r2SCAN+rVV10 gives a lone Mo atom on a free-standing graphene membrane with a 21.8° tilt grain boundary consisting of pentagons and heptagons (where it lands, in a periodic sheet of 96 atoms) a work function (on the atom's side) of 4.07 eV.
PBEsol on rescaled r2SCAN geometries predicts that an unsupported (110) film with a thickness of 0.64 nm, made of AlIr (Pm-3m) (3 atomic layers, with 7.9 O atoms/nm² adsorbed in an ordered layer on the top face) (remark: this method missed its lab check on elements' work functions) has a work function (mean of the top and bottom faces) of 5.51 eV.
rev-vdW-DF2 gives an adlayer of CH3O on Si-terminated TiSi2(111) in the C54 phase (1.36 nm² cell) (remark: the surface itself rearranges) a work function (2.9 per nm²) of 3.90 eV, a mean Bader charge per adsorbate (2.9 per nm²) of -0.82 e, a work function (5.9 per nm²) of 3.43 eV, a mean Bader charge per adsorbate (5.9 per nm²) of -0.82 e, a work function (7.3 per nm²) of 2.85 eV and a mean Bader charge per adsorbate (7.3 per nm²) of -0.84 e.
PBEsol on rescaled r2SCAN geometries gives an unsupported (110) film with a thickness of 0.42 nm, made of AlTi (P4/mmm) (indices of the four-atom cell, 3 atomic layers, both faces Al-terminated) (remark: this method missed its lab check on elements' work functions) a work function of 4.39 eV.